reactant-side complex (gas-phase oxidative addition, Ru(PF3)4 + CH4 → RuH(CH3)(PF3)4), singlet
functional: ωB97M-V//ωB97X-D3(BJ)
remark: not checked against measurements
enthalpy at 298 K relative to the separated reactants: -33.1 kJ/mol

reactant complex of the gas-phase abstraction Ru(cymene)(tmm) + CH3 → Ru(cyclo[C(CH(CH3)2)CHCHC(CH2)CHCH])(tmm) + CH4, doublet; cymene: p-cymene, tmm: trimethylenemethane
functional: PBE0-D3(BJ)//ωB97X-D3(BJ)
remark: not checked against measurements
enthalpy at 298 K relative to the separated reactants: -4.8 kJ/mol

reactant complex (RC) for Ga(CH3)3 + (CH3)2NNH2 → Ga(CH3N(CH3)NH)(CH3)2 + CH4 (protolysis, gas phase), singlet
functional: PBE0-D3(BJ)//ωB97X-D3(BJ)
remark: not checked against measurements
enthalpy at 298 K relative to the separated reactants: -81.3 kJ/mol

reactant complex of the gas-phase abstraction Mo(PhMe)2 + H → Mo(cyclo[C(CH2)CHCHCHCHCH])(PhMe) + H2, doublet
functional: PW6B95-D3(BJ)//ωB97X-D3(BJ)
remark: not checked against measurements
enthalpy at 298 K relative to the separated reactants: -1.5 kJ/mol